Computed values

crystal & theory & shortest distance across [Å] & interface dipole [eV] \\
\hline
Pm-3m NdB6(111) on F-43m ZnSe(110) & r2SCAN+rVV10 & 2.15 & -0.45 \\